First-principles data

| crystal | symmetry | system | method | remark | result |
|---|---|---|---|---|---|
| CaC2-type YC$_2$ | - | - | TASK | not checked against measurements | total Fermi surface area, summed over both spins 27.7 Å⁻²; average Fermi velocity 11.4 ×10⁵ m/s; DOS at E$_F$ 0.222 states/(eV atom) |
| the reaction CH2CHCHCO* → CH2CHCH* + CO* on Ir(211) | - | - | harmonic transition-state theory on r²SCAN+rVV10//rev-vdW-DF2 | the same calculation in rev-vdW-DF2 missed its lab check on barriers; the saddle is mainly another motion than the bond's breaking | log10(k$_1$/s⁻¹), forward step, T = 200 °C 9.9; log10(k$_1$/s⁻¹), forward step, T = 300 °C 10.3; log10(k$_1$/s⁻¹), forward step, T = 400 °C 10.6; log10 of the reverse reaction rate per site in s⁻¹ at unit coverages and 300 °C -1.4; log10 of the reactive sticking coefficient at 300 °C 0.0 |
| InAs | F-43m, cubic | substitutional Cd solute on the In site at a coherent (111) twin boundary, ortho-twin, in the -1 charge state | r2SCAN | not checked against measurements | dopant segregation energy at the site closest to the fault plane, taken from the side of the polar fault with the lower dopant energy, negative values meaning segregation is favored 0.001 eV; minimum segregation energy over sites near the planar fault, for the side of the polar fault on which the defect has the lower energy, negative if bound to the fault -0.001 eV |
| CH$_2$CH on the Al/Co-terminated (110) surface of CoAl | - | - | rev-vdW-DF2 | - | nearest-neighbour C_ads–Co_surf distance 1.94 Å; nearest-neighbour C_ads–Al_surf distance 2.19 Å; maximum C–H bond distance in the adsorbate 1.12 Å; d(C–C) in the adsorbate 1.44 Å |
| process e⁻ + C$_2$F$_5$CH$_2$OH → C$_2$F$_5$ + CH$_2$OH⁻ (dissociative attachment, gas phase) | - | parent molecule: 2,2,3,3,3-pentafluoro-1-propanol | r²SCAN-D4//ωB97X-D3(BJ) | not checked against measurements | thermodynamic threshold energy at 0 K 3.99 eV |
| InGaZnO$_4$ quenched into the amorphous state at 3 K ps⁻¹ | - | O atom (bonded to 3 In and 1 Ga; 3.07 Å from the defect) at an O vacancy holding one H (charge +1; as H on metal; the missing O was bonded to 2 In and 1 Zn; nearest metals Zn at 2.1 Å, In at 2.1 Å, In at 2.1 Å, Ga at 3.0 Å and Zn at 3.5 Å) | r2SCAN | such values missed their lab check; a learned potential made the glass | ¹⁷O C_Q 2.05 MHz; electric field gradient asymmetry parameter 0.81 |
| single molybdenum adatom on cobalt (0001) subjected to 3% in-plane biaxial compression | - | - | RPBE | - | closest Co separation at the energetically most favourable adsorption site 2.22 Å; adsorption height at the most stable site, measured from the clean surface's topmost atom 1.69 Å; net Bader charge at the lowest-energy adsorption site 0.39 e; abs(μ$_{spin}$) on the adatom (Hirshfeld, lowest site) 0.89 μ_B; hcp-hollow energy minus fcc-hollow energy -0.226 eV |
| the gas-phase dissociation B(OiPr)3⁺ (rearranged) → B(OiPr)2⁺ + OiPr | - | - | ωB97M-V//ωB97X-D3(BJ) | not checked against measurements | 0 K dissociation energy 2.47 eV |
| (10-10) surface of α (corundum, R-3c) Al2O3 | - | with water at a chemical potential of -1.0 eV from a free molecule's energy at 0 K, lowest termination found | r²SCAN+rVV10 | this method missed its lab check | surface energy 1.24 J/m² |
| gaseous NbMe2 | - | name: dimethylniobium | B2GP-PLYP-D3(BJ)//ωB97X-D3(BJ) | not checked against measurements; a ground state's spin is unsure | adiabatic EA 0.54 eV; vertical detachment energy of the anion 0.68 eV |
| Si at the Σ11 symmetric tilt grain boundary of bcc Mo with boundary plane (332) and tilt axis [1-10] | - | substitutional at the most compressed Mo site, one solute per 0.93 nm² | r2SCAN | this method missed its lab check | segregation energy from substitutional solution in bulk molybdenum (negative when the solute is bound) 0.14 eV |
| bare AlN(10-10) | - | Cl atom (bonded to Al of the surface) of reacted HCl (split into Cl (on Al) and H (on N)), coverage 1.08 per nm² | r²SCAN on r²SCAN+rVV10 geometries | other products may be lower | initial-state Bader charge of Cl (no core hole) -0.83 e; net Bader charge of the core-ionized chlorine atom, core-hole charge included 0.01 e; extra electrons in the adsorbate's Bader volumes with the core hole relative to the ground state (overestimate of charge transfer) 0.16 |
| SiMe3(NHSiMe3) adsorbed on bare monoclinic HfO2(-111) | - | adsorbed without dissociation, 0.76/nm² | rev-vdW-DF2//r²SCAN+rVV10 | not checked against measurements; at best metastable, as a reacted form is lower in r2SCAN+rVV10 | binding energy to the surface (negative if bound) -1.13 eV |
| tetragonal (P42/nmc) Hf0.5Zr0.5O2 with Ba on 6.25% of the cation sites and compensating vacancies on 3.12% of the O sites | - | clamped to the polar phase's (001) plane at +2% biaxial strain, in its own lowest orientation, one quasi-random Hf15Zr15Ba2O62 cell | PBEsol | the same calculation in r2SCAN+rVV10 missed its lab check; the tetragonal cell is distorted, and is tetragonal only on average | average clamped static dielectric constant 31.6; static permittivity normal to the film at fixed strain, with its fourfold axis in the film's plane 36.7; lowest principal static κ at fixed strain 24.7; intermediate principal static dielectric constant (strain-clamped) 32.0; highest principal static k value at fixed strain 38.0 |
| interstitial hydrogen near the interfaces of Si$_3$N$_4$ with the two polar faces of Al$_{0.25}$Ga$_{0.75}$N | - | 5.0 Å into the amorphous Si3N4 from interface 1, the metal face, (0001), of Al0.25Ga0.75N against Si3N4, bonded to 1 N at charge +1, bonded to 1 Si at charge -1 | HSE06 | one site in one model; shallow levels aren't counted; its depth differs with its charge | charge state with minimum formation energy at the Al$_{0.25}$Ga$_{0.75}$N VBM 1 e; stable defect charge state at E$_F$ = E$_C$ of Al$_{0.25}$Ga$_{0.75}$N -1 e |
| 2H-WS$_2$ | P6$_3$/mmc, hexagonal | H$_\text{i}$-H$_\text{i}$ complex, 2H polytype, at the measured lattice, charge 0, C2h symmetry, atom: one of the defect's two H, with 1 H as neighbours | r2SCAN | - | on-site IFC along the stiffest principal axis (rest of the lattice fixed) 32.6 eV/Å²; middle eigenvalue of the on-site force-constant matrix with all other atoms held fixed 1.33 eV/Å²; on-site IFC (softest axis, other atoms fixed) 0.80 eV/Å²; harmonic ZPE(H) − ZPE(D) 59 meV |